DFT results

Compound & Case & Theory & Remark & Result \\
\hline
gas-phase reaction MoO2Br2 + Si(OH)3(Si(OH)3) → MoO2(Si(OH)3)Br + SiBr(OH)3 & second reactant: a molecular model of an oxygen vacancy, which is an Si-Si bond; surface modeled: silica & ωB97X-D3(BJ) & a species has a lower, rearranged form & length of the newly formed Mo–Si bond in the first product 2.54 Å; Mayer bond order (MBO) of the newly formed Mo–Si bond in the first product 0.88; partial atomic charge (Hirshfeld) on Mo in product 1 0.74 e \\
reaction Mo(CH2CHCH2)4(g) + Si2H6(g) → Mo(CH2CHCH2)3(SiH3)(g) + SiH3CH2CHCH2(g) & - & ωB97X-D3(BJ) & - & length of the newly formed Mo–Si bond in the first product 2.53 Å; Mayer bond order (MBO) of the newly formed Mo–Si bond in the first product 0.78; partial atomic charge (Hirshfeld) on Mo in product 1 0.45 e; length of the newly formed Si–C bond in the second product 1.88 Å; Mayer's bond order for the new silicon-carbon bond in the second-listed product 1.03; Hirshfeld charge on Si in the second product 0.31 e \\